Within r2SCAN, ZrAuIn [F-43m] is found to have a theoretical min. direct gap of 0.77 eV. CsRbNb2Cl6 [No. 225] was studied in r2SCAN+rVV10, where its theoretical min. direct gap equals 1.58 eV. Within HSE06, Tl2ScInSe4 [No. 121] is found to have a theoretical min. direct gap of 1.39 eV. Within r2SCAN, Cr3V2O8 [No. 1] is found to have a theoretical min. direct gap of 0.32 eV.